Computed values

Q: What does r2SCAN+rVV10 give for NdB2N2Br3 (Pma2)?
A: The average volume per atom is 20.7 Å3/atom.

Q: What does r2SCAN, for the best-conducting or the mean polarisation give for Ta3Ru2Pt (Pmma)?
A: The energy of the first plasmon for the polarisation of highest conductivity or averaged over polarisations is 14.89 eV.

Task: estimate the r2SCAN+rVV10 result for LiBaYO3 (Cmcm) (temperature: 300).
Answer: κL along the highest-κ direction at room temperature (r2SCAN, BTE) 6.38 W/(m·K), minimum over directions of the lattice thermal conductivity (LTC) at room temperature using r²SCAN with a dispersion correction 2.77 W/(m·K), lattice thermal conductivity anisotropy κ_max/κ_min at room temperature (dispersion-corrected r2SCAN) 2.3, directionally averaged lattice thermal conductivity κl at room temperature for a monoisotopic composition (Peierls–Boltzmann equation, r2SCAN) 4.58 W/(m·K), r2SCAN+vdW average phonon linewidth-to-frequency ratio at room temperature 2.5 % and four-phonon scattering rate of heat-carrying phonons normalized to their total rate at room temperature (Boltzmann equation, r2SCAN functional) 9 %

Task: estimate the r2SCAN+rVV10 result for NbS3 (Pnma).
Answer: average volume per atom 20.2 Å3/atom

Q: What does r2SCAN+rVV10, from the Fermi surface give for Y5Ru2 (C2/c)?
A: The mean plasma frequency is 1.80 eV.

Task: estimate the a fit to the RPA's screening (on r2SCAN's bands) result for Ba2ZnSe3 (Pnma).
Answer: screening wave vector 1.21 Å⁻¹

Q: What does r2SCAN+U give for Cu2NiGaO6 (R3)?
A: The ρ is 6.19 g/cm^3 and the N(EF) is 0.299 per eV per atom.

Task: estimate the HSE06 result for KInW2O8 (P-3m1).
Answer: theoretical energy gap 6.28 eV

Task: estimate the r²SCAN result for Li4(BH4)Cl3 (P6_3cm).
Answer: magnetization M 0.00 Bohr magnetons per atom

Task: estimate the r²SCAN result for SrOsRhP2 (P3221).
Answer: formation energy from the elements -0.92 eV/atom

Task: estimate the r2SCAN+rVV10 result for Nb4C2SCl2 (R3m).
Answer: formation energy from the elements -1.13 eV/atom

Q: What does r2SCAN+rVV10 give for Cs2AuCl (P4/mmm)?
A: The average volume per atom is 35.5 Å3/atom.